First-principles data

Task: estimate the GGA-PBEsol result for Ta3Nb3C2N4 (Cm).
Answer: mean density of states in a window of roughly ±0.4 eV centred on E_F 0.335 states/eV per atom

Task: estimate the r²SCAN result for tetragonal RuPd2NiGe2 (No. 115).
Answer: mean density of states in a window of roughly ±0.4 eV centred on E_F 0.673 states/eV per atom

Q: What does GGA-PBE give for neutral interstitial C (C_i) in rock-salt TaC (32-atom cell)?
A: The mean density of states in a window of roughly ±0.4 eV centred on E_F is 0.287 states/eV per atom.

Task: estimate the rev-vdW-DF2 result for B2 AlRu (No. 221).
Answer: mean density of states in a window of roughly ±0.4 eV centred on E_F 0.747 states/eV per atom

Q: What does GGA-PBE give for rhombohedral ordered Ba0.5Sr0.5HfPt2Bi2 (No. 160)?
A: The mean density of states in a window of roughly ±0.4 eV centred on E_F is 0.273 states/eV per atom.

Q: What does GGA-PBE give for Co4NiSi10 (C2/m)?
A: The mean density of states in a window of roughly ±0.4 eV centred on E_F is 0.286 states/eV per atom.

Task: estimate the GGA-PBEsol result for Co substituting for Ni (next to 4 Pt and 6 Si) in Pt4Ni4Ge3Si5 (Pm) (1 in 8).
Answer: mean density of states in a window of roughly ±0.4 eV centred on E_F 0.275 states/eV per atom

Task: estimate the r²SCAN result for Pt incorporated on the Cu sublattice (Pt_Cu) in trigonal Cu2Al3 (No. 164) (1 in 12).
Answer: mean density of states in a window of roughly ±0.4 eV centred on E_F 0.237 states/eV per atom

Q: What does rev-vdW-DF2 give for a neutral S vacancy (V_S) (site 3 of 3) in trigonal NbWS3Se (No. 156) (24-atom cell) (remark: doubtful)?
A: The mean density of states in a window of roughly ±0.4 eV centred on E_F is 0.435 states/eV per atom.

Task: estimate the r²SCAN result for Te incorporated on the Se sublattice (Te_Se) in orthorhombic ordered TiSe0.5S0.5 (No. 44) (25% Te).
Answer: mean density of states in a window of roughly ±0.4 eV centred on E_F 0.325 states/eV per atom

Task: estimate the r²SCAN result for a neutral Se vacancy (V_Se) (site 1 of 3) in trigonal SnPt2Se6 (No. 164) (36-atom cell) (remark: doubtful: the average over energy may be far from the value at the Fermi level itself, and can even change the other way).
Answer: mean density of states in a window of roughly ±0.4 eV centred on E_F 0.202 states/eV per atom

Task: estimate the optB88-vdW result for a neutral P vacancy (V_P) in rhombohedral Ga2NP (No. 160) (28-atom cell).
Answer: mean density of states in a window of roughly ±0.4 eV centred on E_F 0.099 states/eV per atom

Task: estimate the GGA-PBE result for a neutral H interstitial in HfZr2CN2 (P3m1) (24-atom cell).
Answer: mean density of states in a window of roughly ±0.4 eV centred on E_F 0.294 states/eV per atom

Task: estimate the GGA-PBE result for cubic Si4GeC3 (No. 215) (remark: doubtful).
Answer: mean density of states in a window of roughly ±0.4 eV centred on E_F 0.132 states/eV per atom

Q: What does GGA-PBEsol give for Mo incorporated on the Sc sublattice (Mo_Sc) in hexagonal Sc2AgGeN4 (No. 187) (1 in 8)?
A: The mean density of states in a window of roughly ±0.4 eV centred on E_F is 0.112 states/eV per atom.

Q: What does GGA-PBE give for Sn incorporated on the Al sublattice (Sn_Al) (next to 6 Al and 6 Mo) in trigonal Ti3Mo3Al2C4 (No. 156) (12.5% Sn)?
A: The mean density of states in a window of roughly ±0.4 eV centred on E_F is 0.449 states/eV per atom.

Q: What does r2SCAN+rVV10 give for tetragonal Cu15Al4 (No. 123)?
A: The mean density of states in a window of roughly ±0.4 eV centred on E_F is 0.300 states/eV per atom.

Task: estimate the r²SCAN result for a neutral vanadium-on-Zr antisite defect in C15 ZrV2 (24-atom cell) (remark: doubtful).
Answer: mean density of states in a window of roughly ±0.4 eV centred on E_F 1.706 states/eV per atom

Task: estimate the r²SCAN result for a neutral Ag vacancy (site 4 of 5) in Ag11CuSn4 (Fmm2) (32-atom cell).
Answer: mean density of states in a window of roughly ±0.4 eV centred on E_F 0.278 states/eV per atom

Q: What does GGA-PBEsol give for CuAl3 (C2/m)?
A: The mean density of states in a window of roughly ±0.4 eV centred on E_F is 0.345 states/eV per atom.

Q: What does BLYP give for a neutral Ir vacancy (V_Ir) in half-Heusler IrMnSb (No. 216) (24-atom cell)?
A: The mean density of states in a window of roughly ±0.4 eV centred on E_F is 0.457 states/eV per atom, the spin polarisation of the electronic states near the Fermi level is 35.16 %, the total spin moment m_s of the cell is 25.76 μ_B and the highest spin magnetic moment among all atomic sites is 3.689 μ_B.

Q: What does GGA-PBEsol give for a neutral C interstitial in Fe2CoNiB2 (Fmm2) (36-atom cell)?
A: The mean density of states in a window of roughly ±0.4 eV centred on E_F is 0.955 states/eV per atom, the spin polarisation of the electronic states near the Fermi level is -28.61 %, the total spin moment m_s of the cell is 24.38 μ_B and the highest spin magnetic moment among all atomic sites is 1.750 μ_B.

Q: What does r²SCAN give for Ta incorporated on the vanadium sublattice (Ta_V) in orthorhombic ScNb2VB4 (No. 38) (1 in 4)?
A: The mean density of states in a window of roughly ±0.4 eV centred on E_F is 0.406 states/eV per atom.

Task: estimate the GGA-PBE result for neutral interstitial In (In_i) in L12 Ag3In (32-atom cell).
Answer: mean density of states in a window of roughly ±0.4 eV centred on E_F 0.300 states/eV per atom

Task: estimate the GGA-PBEsol result for tetragonal LiBi (No. 123).
Answer: mean density of states in a window of roughly ±0.4 eV centred on E_F 0.329 states/eV per atom

Task: estimate the r²SCAN result for In incorporated on the Si sublattice (In_Si) (next to 1 Ge and 3 Sn) in trigonal ordered Si0.5Ge0.25Sn0.25 (No. 156) (25% In).
Answer: mean density of states in a window of roughly ±0.4 eV centred on E_F 0.149 states/eV per atom

Task: estimate the LDA result for the neutral H interstitial (H_i) in orthorhombic Zr2NbMoN4 (No. 25) (32-atom cell).
Answer: mean density of states in a window of roughly ±0.4 eV centred on E_F 0.341 states/eV per atom

Q: What does LAK give for Mo incorporated on the Ti sublattice (Mo_Ti) in rhombohedral Ti2CN (No. 166) (12.5% Mo)?
A: The mean density of states in a window of roughly ±0.4 eV centred on E_F is 0.310 states/eV per atom.

Task: estimate the LDA result for Bi incorporated on the Sn sublattice (Bi_Sn) (next to 4 Ge) in rhombohedral ordered Sn0.25Ge0.625Si0.125 (No. 160) (25% Bi).
Answer: mean density of states in a window of roughly ±0.4 eV centred on E_F 0.218 states/eV per atom

Task: estimate the GGA-PBEsol result for Cl substituting for C (next to 2 Nb and 4 Ta) in TaNbC (P2/m) (under +1% of biaxial strain in the (001) plane ({10-10} on the underlying hexagonal axes), 25% Cl).
Answer: mean density of states in a window of roughly ±0.4 eV centred on E_F 0.492 states/eV per atom

Q: What does GGA-PBEsol give for monoclinic RuMoIr2Si8 (No. 10)?
A: The mean density of states in a window of roughly ±0.4 eV centred on E_F is 0.379 states/eV per atom.

Task: estimate the r²SCAN result for rhombohedral Ca2N (No. 166).
Answer: mean density of states in a window of roughly ±0.4 eV centred on E_F 0.272 states/eV per atom